DFT (r2SCAN) run on amorphous InGaZnO4, O atom (bonded to 2 In, 1 Ga and 1 Zn; 2.94 Å from the defect) at interstitial H (charge -1; as a hydroxyl; nearest metals Zn at 2.4 Å, Zn at 2.6 Å, In at 2.8 Å, In at 2.8 Å and In at 2.9 Å) (remark: not checked against measurements; a learned potential made the glass; it may ionize in a larger cell; metals trap two of the electrons, and in HSE06 such forms are almost never as stable as charge +1; without the cell's charged background, about 0.2 eV higher per unit of positive charge; with the core hole its sign may differ) finished: initial-state O 1s core-level shift (CLS) from the mean O binding energy in the defect-free film = 0.18 eV, O 1s BE shift (initial state only, same atom, defective minus pristine) = -0.20 eV